{"formula": "γ-MgH2", "sg": "Pbcn, orthorhombic", "case": "neutral Li_i, H-rich limit, 24-atom supercell", "xc": "DFT-r2SCAN", "formation enthalpy [eV]": 1.65}
{"formula": "PdPtTe2Se2", "sg": "P3m1, trigonal", "case": "neutral V_Te (site 4 of 4), 36 atoms per supercell, pure elements as reference", "xc": "PET-OMat-S (machine-learned potential)", "formation enthalpy [eV]": 0.98}
{"formula": "Ba3K3Rb2", "sg": "Pmma, orthorhombic", "case": "neutral Ba_K (next to 3 Ba, 7 K and 4 Rb), 32 atoms per supercell, pure elements as reference", "xc": "DFT-PBEsol", "formation enthalpy [eV]": 0.27}
{"formula": "GaAl2B3N6", "sg": "Cm", "case": "neutral B vacancy (site 2 of 3), 36-atom cell, from the pure elements", "xc": "SevenNet-0 (machine-learned potential)", "remark": "doubtful: it includes the strain energy of another functional's geometry", "formation enthalpy [eV]": 6.70}
{"formula": "KH3F4", "sg": "R-3c, rhombohedral", "case": "neutral V_F (next to 1 H), 32 atoms per supercell, pure elements as reference", "xc": "SevenNet-l3i5 (machine-learned potential)", "formation enthalpy [eV]": 5.96}
{"formula": "Ir3WO8", "sg": "Immm, orthorhombic", "case": "neutral V_Ir (site 1 of 2), 24 atoms per supercell, pure elements as reference", "xc": "DFT-PBE", "formation enthalpy [eV]": 1.17}
{"formula": "Ca2NF", "sg": "R-3m, rhombohedral", "case": "neutral V_Ca, 28 atoms per supercell, pure elements as reference", "xc": "SevenNet-0 (machine-learned potential)", "formation enthalpy [eV]": 4.12}
{"formula": "ordered Sn0.5Ge0.5S0.5Se0.5", "sg": "R3m, rhombohedral", "case": "neutral V_Sn, 28 atoms per supercell, pure elements as reference", "xc": "DFT (LDA)", "remark": "doubtful: it relaxed to a cell whose proportions differ from the given one's by over 8%", "formation enthalpy [eV]": 0.88}
{"formula": "ordered Zr0.5Ti0.5PdSi2", "sg": "Pm, monoclinic", "case": "neutral Zr_Pd (7-fold site), 32 atoms per supercell, pure elements as reference", "xc": "DFT-r2SCAN", "remark": "doubtful: it includes the strain energy of another functional's geometry", "formation enthalpy [eV]": -0.50}
{"formula": "ordered Al0.25Ga0.75N", "sg": "P3m1, trigonal", "case": "neutral V_Ga (site 2 of 3), 32 atoms per supercell, pure elements as reference", "xc": "DFT-r2SCAN", "formation enthalpy [eV]": 7.19}
{"formula": "Mo4GaSe8", "sg": "F-43m", "case": "neutral Mo-on-Se antisite (4-fold site), 26-atom cell, from the pure elements", "xc": "PET-OMat-S (machine-learned potential)", "formation enthalpy [eV]": 3.96}
{"formula": "MoN", "sg": "P63/mmc, hexagonal", "case": "neutral V_Mo (site 2 of 2), Mo-rich limit, 32-atom supercell", "xc": "DFT-PBE", "remark": "doubtful: it includes the strain energy of another functional's geometry", "formation enthalpy [eV]": -0.50}
{"formula": "Be3BaO4", "sg": "P-62c, hexagonal", "case": "neutral V_Be (4-fold site), 64 atoms per supercell, pure elements as reference", "xc": "RPBE", "remark": "doubtful: it includes the strain energy of another functional's geometry", "formation enthalpy [eV]": 7.95}
{"formula": "CuAu-ordered Ga2PAs", "sg": "P-4m2", "case": "neutral P vacancy, 32-atom cell, from the pure elements", "xc": "MACE-MPA-0 (machine-learned potential)", "formation enthalpy [eV]": 2.82}
{"formula": "Sc3ThAs4", "sg": "Pm-3m, cubic", "case": "neutral Sc_Th, 32 atoms per supercell, pure elements as reference", "xc": "DFT (LDA)", "remark": "doubtful: it includes the strain energy of another functional's geometry", "formation enthalpy [eV]": -0.45}
{"formula": "K3Cl2Br", "sg": "P-6m2, hexagonal", "case": "neutral V_K (next to 6 Cl), 24 atoms per supercell, pure elements as reference", "xc": "PBE+D3(BJ)", "remark": "doubtful: it includes the strain energy of another functional's geometry", "formation enthalpy [eV]": 5.11}
{"formula": "ordered Hf0.5Zr0.5O2", "sg": "I41/a, tetragonal", "case": "neutral Hf_i, 24 atoms per supercell, pure elements as reference", "xc": "DFT-PBE", "remark": "doubtful: it includes the strain energy of another functional's geometry", "formation enthalpy [eV]": 4.17}
{"formula": "Ti2SO", "sg": "Imm2", "case": "neutral S vacancy, 32-atom cell, from the pure elements", "xc": "DFT (LDA)", "remark": "doubtful: it includes the strain energy of another functional's geometry", "formation enthalpy [eV]": 4.49}
{"formula": "ordered Ge0.4Si0.6", "sg": "Cm, monoclinic", "case": "neutral Li_i, Si-rich limit, 30-atom supercell", "xc": "rSCAN", "remark": "doubtful: it includes the strain energy of another functional's geometry", "formation enthalpy [eV]": 0.44}
{"formula": "AlGaO3", "sg": "R-3, rhombohedral", "case": "neutral Ga_Al, 40 atoms per supercell, pure elements as reference", "xc": "DFT (LDA)", "remark": "doubtful: it includes the strain energy of another functional's geometry", "formation enthalpy [eV]": 3.15}
{"formula": "ordered In0.75Al0.25As", "sg": "R3m, rhombohedral", "case": "neutral V_In (site 2 of 3), 32 atoms per supercell, pure elements as reference", "xc": "DFT-PBE", "formation enthalpy [eV]": 3.10}
{"formula": "ordered In0.375Ga0.5Al0.125As", "sg": "Pm, monoclinic", "case": "neutral Al_Ga (site 4 of 4), 32 atoms per supercell, pure elements as reference", "xc": "DFT (LDA)", "remark": "doubtful: it includes the strain energy of another functional's geometry", "formation enthalpy [eV]": -0.34}
{"formula": "Al2GaN3", "sg": "Cmc21, orthorhombic", "case": "neutral N_Al (site 2 of 2), 24 atoms per supercell, pure elements as reference", "xc": "PBE+D3(BJ)", "remark": "doubtful: it includes the strain energy of another functional's geometry", "formation enthalpy [eV]": 9.07}
{"formula": "NbTiSr2O6", "sg": "P4/mmm, tetragonal", "case": "neutral V_O (next to 1 Nb and 1 Ti), 30 atoms per supercell, pure elements as reference", "xc": "DFT-PBEsol", "formation enthalpy [eV]": 6.35}